Simulation summary

Within DFT-HSE06, a germanium-for-arsenic substitution (6-fold site) in WAs2 (space group C2/m, monoclinic) (on 1 of 24 sublattice sites) (remark: doubtful: it includes the strain energy of another functional's geometry) is found to have a ΔE_sub of -0.06 eV.